| crystal | symmetry | case | functional | remark | result |
|---|---|---|---|---|---|
| O/W(110) (2×1), 0.5 ML in threefold hollow sites | - | band of the rock of CH3 bonded to N (the highest in wavenumber of 3 such; one mode per cell) at the reacting site after the step SiMe3(NMe2) → SiMe3* + NMe2*, A_cell = 1.1 nm² | rev-vdW-DF2 | such values missed their lab check in r2SCAN+rVV10; the product may have lower forms | harmonic wavenumber 1167 cm-1 |
| a-SiO₂ with 4.1 surface OH sites per nm² | - | band of the O-H stretch of OH bonded to Hf (the higher in wavenumber of 2 such; one mode per cell) at the reacting site after the step O-H* + O-Hf(OH)3* → (O)2Hf(OH)2* + H2O (earlier: HfCl4 binds at O-H and loses Cl as HCl, then H2O replaces the grafted group's Cl with OH, releasing HCl (three times)), A_cell = 1.5 nm² | rev-vdW-DF2 | such values missed their lab check in r2SCAN+rVV10; one small patch, and a learned potential made the glass; the product may have lower forms | harmonic wavenumber 3804 cm-1 |
| pristine Ir(111) | - | band of the skeletal bend at C bonded to three Ir and O (mixed with the antisymmetric Ir-C stretch of C bonded to three Ir and O; skeletal bend at Ir bonded to C and 9 Ir; one mode per cell) at the reacting site after the step CoCp(CO)2 → Co(C5H5)(CO)* + CO*, A_cell = 1.0 nm² | rev-vdW-DF2 | such values missed their lab check in r2SCAN+rVV10; the product may have lower forms | harmonic wavenumber 324 cm-1 |
| hexagonal La₂O₃ | P3̄m1 | pair made of an aluminum substitutional on lanthanum and an aluminum substitutional on lanthanum, charge 0, Ci but nearly C2h symmetry, local vibrational mode: the 5th highest of 7, mostly of atoms other than the defect's Al and Al | DFT-r2SCAN | its lab check passed, but had no case like this | harmonic wavenumber 670 cm-1 |
| pristine Mo(110) | - | band of the rock of CH3 bonded to Mo and Si (mixed with the rock of CH3 bonded to Si; the higher in wavenumber of 2 such; one mode per cell) at the reacting site before the step F* + SiMe3* → SiMe3F (earlier: SiMe3F dissociates at its bond to F), A_cell = 1.1 nm² | r2SCAN+rVV10 | such values missed their lab check in r2SCAN+rVV10 | harmonic wavenumber 845 cm-1; harmonic wavenumber with D in place of H 684 cm-1 |
| 2H-WSe₂ | - | pair made of interstitial hydrogen and a tantalum substitutional on tungsten, 2H polytype, at the measured lattice, charge 0, C2v symmetry, local vibrational mode: the highest of 3 | DFT-PBEsol | - | harmonic wavenumber 1394 cm-1 |
| pristine Ru(0001) | - | band of the symmetric C-H stretch of CH3 bonded to C (2 modes per cell) at the reacting site before the step ZnEt* → Zn* + Et* (earlier: ZnEt2 dissociates at its bond to Et), A_cell = 1.0 nm² | r2SCAN+rVV10 | such values missed their lab check in r2SCAN+rVV10 | harmonic wavenumber (intensity-weighted mean) 2987 cm-1; anharmonic wavenumber (Morse estimate) 2854 cm-1; harmonic wavenumber with D in place of H 2146 cm-1 |
| β-Si₃N₄(101̄0) with 4.5 NH₂/nm² and 4.5 NH/nm² | - | band of the symmetric N-H stretch of NH2 bonded to Si (one mode per cell) at the reacting site after the step N-H* + Hf(NMe2)4 → N-Hf(NMe2)3* + HNMe2, A_cell = 1.3 nm² | DFT-PBEsol | such values missed their lab check in r2SCAN+rVV10; the product may have lower forms | harmonic wavenumber 3418 cm-1 |
| hydroxyl-covered (0001) face of alpha-Al₂O₃ with 15.3 bridged OH groups/nm² | - | band of the bend of OH bonded to two Al (the higher in wavenumber of 2 such; 2 modes per cell) at the reacting site after the step O-H* + HfBr4 → O-HfBr3* + HBr, A_cell = 1.4 nm² | DFT-PBEsol | such values missed their lab check in r2SCAN+rVV10; the product may have lower forms | harmonic wavenumber (intensity-weighted mean) 922 cm-1 |
| AlN | - | pair made of interstitial hydrogen and a carbon substitutional on nitrogen, charge +4, C1 symmetry, local vibrational mode: the 4th highest of 4, mainly a stretch of N-C | DFT-r2SCAN | the structure may be metastable in r2SCAN; may lie within the host's longitudinal optical band | harmonic wavenumber 948 cm-1; harmonic wavenumber (¹³C in place of ¹²C at the defect's C) 931 cm-1; harmonic wavenumber (¹⁵N in place of ¹⁴N at an N 1.50 Å from the defect's C) 938 cm-1 |
| OH/H-terminated Ge(100)-(2×1) (one of each per dimer, all OH on the same side of the dimer row) | - | band of the Ge-O stretch of OH bonded to Ge (2 modes per cell) at the reacting site after the step O-H* + Hf(NEtMe)4 → O-Hf(NEtMe)3* + HNEtMe, A_cell = 1.3 nm² | rev-vdW-DF2 | the product may have lower forms | harmonic wavenumber (intensity-weighted mean) 624 cm-1 |
| MgO | Fm-3m | B on Mg's site next to a vacancy of O, charge +2, Cs symmetry, local vibrational mode: the 3rd highest of 4, mostly of atoms other than the defect's B | DFT-r2SCAN | its lab check passed, but had no case like this | harmonic wavenumber 855 cm-1; harmonic wavenumber (¹⁰B in place of ¹¹B at the defect's B) 856 cm-1 |
| 4H-SiC | P6₃mc | pair made of a scandium substitutional on silicon and a beryllium substitutional on silicon, 4H polytype, charge -1, C1 symmetry, local vibrational mode: the only one, mostly of atoms other than the defect's Be, in a phonon gap | RPBE at r2SCAN's lattice | its lab check passed, but had no case like this; the structure may be metastable in r2SCAN; the structure changed as it relaxed | harmonic wavenumber (96-site cell, one k-point) 694 cm-1 |
| cubic Y₂O₃ | Ia3̄ | pair made of an oxygen self-interstitial and a hafnium substitutional on yttrium, charge +1, C1 symmetry, local vibrational mode: the only one, mainly a stretch of O-O | PBEsol at r2SCAN's lattice | its lab check passed, but had no case like this | harmonic wavenumber 906 cm-1 |
| Si(100)-(2×1), with one H on each dimer atom | - | band of the Si-N stretch of N bonded to two C and Si (mixed with the N-C stretch of CH3 bonded to N; N-C stretch of CH2 bonded to C and N; one mode per cell) at the reacting site after the step Si-H* + Hf(NEtMe)4 → Si-NEtMe* + HfH(NEtMe)3, 1.2 nm² cell | rev-vdW-DF2 | the product may have lower forms | harmonic wavenumber 666 cm-1 |
| amorphous HfO2 with 6.7 OH per nm² | - | band of the antisymmetric Hf-O stretch of OH bonded to two Hf (mixed with the bend of OH bonded to two Hf; the higher in wavenumber of 2 such; one mode per cell) at the reacting site before the step O-HfCl3* + H2O → O-HfCl2(OH)* + HCl (earlier: HfCl4 binds at O-H and loses Cl as HCl), 1.2 nm² cell | rev-vdW-DF2 | such values missed their lab check in r2SCAN+rVV10; one small patch, and a learned potential made the glass; less sure, as it couples to atoms that were held | harmonic wavenumber 604 cm-1 |
| GaN | - | pair made of a silicon substitutional on gallium and a manganese substitutional on gallium, charge 0, Cs symmetry, local vibrational mode: the 2nd highest of 8 | RPBE at r2SCAN's lattice | may lie within the host's longitudinal optical band | harmonic wavenumber 770 cm-1 |
| wurtzite ZnO | P63mc | N on O's site next to a vacancy of Zn, charge +1, C1 symmetry, local vibrational mode: the 3rd highest of 3, in a phonon gap | HSE06 at r2SCAN's lattice | its lab check passed, but had no case like this; the defect's name may not fit its relaxed structure | harmonic wavenumber 304 cm-1 |
| a-InGaZnO₄ with 6.9 surface OH sites per nm² | - | band of the bend of OH bonded to Ga and In (the lower in wavenumber of 2 such; one mode per cell) at the reacting site before the step O-H* + O-SiH3* → (O)2SiH2* + H2 (earlier: SiH3(NiPr2) binds at O-H and loses NiPr2 as HNiPr2), A_cell = 1.2 nm² | r2SCAN+rVV10 | such values missed their lab check in r2SCAN+rVV10; one small patch, and a learned potential made the glass; less sure, as it couples to atoms that were held | harmonic wavenumber 417 cm-1; harmonic wavenumber with D in place of H 308 cm-1 |
| H₂S-covered zinc-blende ZnS(110) (one molecule per topmost Zn, degree of dissociation into SH and H equal to 1/3) | - | band of the antisymmetric S-H stretch of hydrogen-bonded SH2 bonded to Zn (one mode per cell) at the reacting site after the step S-H* + MoO2Cl2 → S-MoO2Cl* + HCl, A_cell = 1.2 nm² | DFT-PBEsol | the product may have lower forms | harmonic wavenumber 2093 cm-1 |
| bare Al(111) | - | band of the bend of CH bonded to Al and two C (mixed with the bend of CH bonded to two C; one mode per cell) at the reacting site after the step RuCp2 → Ru(C5H5)* + C5H5*, 1.1 nm² cell | DFT-PBEsol | such values missed their lab check in r2SCAN+rVV10; the product may have lower forms | harmonic wavenumber 698 cm-1 |
| diamond (C) | - | pair made of a carbon self-interstitial and a substitutional sulfur impurity, charge +2, C1 symmetry, local vibrational mode: the 2nd highest of 3 found about its light atoms, mostly of atoms other than the defect's C | PBEsol at r2SCAN's lattice | - | harmonic wavenumber 1530 cm-1 |